Calculated properties

Q: What does ωB97M-V//ωB97X-D3(BJ) give for the gas-phase protolysis NbCp(CO)4 + N2H4 → Nb(NH2NH)(CO)4 + CpH (remark: this method missed its lab check on transition metals' reaction enthalpies)?
A: The H(products) − H(reactants) at 298 K is 143.3 kJ mol⁻¹, the ΔGr at 1 bar and 100 °C is 136.0 kJ mol⁻¹, the ΔGr at 1 bar and 200 °C is 134.0 kJ mol⁻¹, the ΔGr at 1 bar and 300 °C is 131.9 kJ mol⁻¹ and the ΔGr at 1 bar and 400 °C is 129.8 kJ mol⁻¹.

Q: What does PBE0-D3(BJ)//ωB97X-D3(BJ) give for the gas-phase protolysis Hf(N(CH3)2)4 + (CH3)3CNH2 → Hf((CH3)3CNH)(N(CH3)2)3 + HN(CH3)2 (remark: the same calculation in ωB97M-V missed its lab check on transition metals' reaction enthalpies)?
A: The H(products) − H(reactants) at 298 K is -1.7 kJ mol⁻¹.

Q: What does PBE0-D3(BJ)//ωB97X-D3(BJ) give for the vapor-phase conversion of RhF6 and SiCl4 into RhClF5 and SiCl3F by exchange of ligands (remark: not checked against measurements)?
A: The H(products) − H(reactants) at 298 K is -83.9 kJ mol⁻¹.

Q: What does PW6B95-D3(BJ)//ωB97X-D3(BJ) (ωB97X-V for some structures) give for the gas-phase oxidative addition Ru(cymene) + CH4 → RuH(cymene)(CH3) (cymene: p-cymene) (remark: the same calculation in ωB97M-V missed its lab check on transition metals' reaction enthalpies)?
A: The H(products) − H(reactants) at 298 K is -76.8 kJ mol⁻¹.

Task: estimate the r²SCAN-D4//ωB97X-D3(BJ) result for the gas-phase abstraction Ir(acac)(cod) + CH3 → Ir(CH3C(O)CHC(CH2)O)(cod) + CH4 (acac: acetylacetonate, cod: 1,5-cyclooctadiene) (remark: the same calculation in ωB97M-V missed its lab check on transition metals' reaction enthalpies).
Answer: H(products) − H(reactants) at 298 K -50.3 kJ mol⁻¹

Task: estimate the CCSD(T)//ωB97X-D3(BJ) result for the gas-phase reaction of Si(CH3)3(N(CH3)2) with HBr giving SiBr(CH3)3 and HN(CH3)2.
Answer: H(products) − H(reactants) at 298 K -49.6 kJ mol⁻¹

Q: What does ωB97M-V//ωB97X-D3(BJ) give for the gas-phase insertion Pt(MeCp)(CH3)3 + GeH2 → Pt(GeH2CH3)(MeCp)(CH3)2 (remark: this method missed its lab check on transition metals' reaction enthalpies)?
A: The H(products) − H(reactants) at 298 K is -260.8 kJ mol⁻¹, the ΔGr at 1 bar and 100 °C is -197.7 kJ mol⁻¹, the ΔGr at 1 bar and 200 °C is -181.0 kJ mol⁻¹, the ΔGr at 1 bar and 300 °C is -164.5 kJ mol⁻¹ and the ΔGr at 1 bar and 400 °C is -148.2 kJ mol⁻¹.

Q: What does PW6B95-D3(BJ)//ωB97X-D3(BJ) give for the gas-phase insertion pathway from SiH(CH3)3 + GeH2 to CH3Si(CH3)2GeH3?
A: The H(products) − H(reactants) at 298 K is -170.1 kJ mol⁻¹.